First-principles data

PBE run on CoNi2Cu3 intermetallic (Pmmm), -1% uniaxial strain along [010] finished: net magnetization = 0.5 μB/atom